crystal	system	functional	remark	result
amorphous In-Ga-Zn-O (In:Ga:Zn = 1:3:6)	Ga atom (bonded to 4 O; 2.55 Å from the defect) at an O vacancy (charge +2; the missing O was bonded to 1 Ga and 2 Zn; nearest metals Zn at 2.3 Å, Zn at 2.4 Å, Ga at 2.5 Å, Zn at 2.9 Å and Ga at 3.0 Å)	HSE06 on r²SCAN geometries	such values missed their lab check; a learned potential made the glass	NQCC C_Q for Ga-71 26.4 MHz
amorphous GeS2	reaction S-S + HBr → S-Br + H-S of one molecule with one S-S bond, at one 2.06 Å bond picked as typical, with the attacked S bonded to 2 S, and the leaving S to 1 S and 1 Ge at an angle of 96° to the bond	rev-vdW-DF2 on r²SCAN+rVV10 geometries	the same calculation in r2SCAN+rVV10 missed its lab check on reaction energies; a learned potential made the glass	energy change on reaction, starting from the free gas and the gas-free glass (negative when favoured) 0.62 eV
reactant complex of the gas-phase reaction Mo(cyclo[CH2CHCHCHCHCHCH])(CO)2 + Si(OH)(CH3)(OSiH3)2 → MoH(cyclo[CH2CHCHCHCHCHCH])(OSi(CH3)(OSiH3)2)(CO)2	singlet; second reactant: a molecular model of a silanol beside a methyl; surface modeled: a low-k organosilicate	ωB97X-D3(BJ)	-	entropy difference ΔS vs. free reactants (298 K, 1 bar) -231.9 J/(mol K); r(Mo–Si) for the extra bond linking the two reactants 2.55 Å; Mo-Si MBO (additional reactant–reactant bond) 0.65; r(Mo–H) for the extra bond linking the two reactants 1.75 Å; Mo-H MBO (additional reactant–reactant bond) 0.50; net Hirshfeld charge on the first reactant moiety 0.24 e
bare Al(111)	reaction GaMe3 → GaMe2* + Me* (dissociative adsorption), 1.10 nm² cell	r²SCAN+rVV10	not checked against measurements	adsorption energy prior to reaction, negative for binding -0.58 eV; product energy referenced to the separated reactants -0.64 eV